Calculated properties

- cubic MgO in Fm-3m, boron-aluminum pair (B_Mg–Al_Mg), defect charge +2, Cs point symmetry: HSE06 at r²SCAN's lattice mean distance from B to 3 O neighbours (for the defect's B, 78-site cell, one k-point) 1.401 Å, mean distance from Al to 4 O neighbours (for the defect's Al, 78-site cell, one k-point) 1.946 Å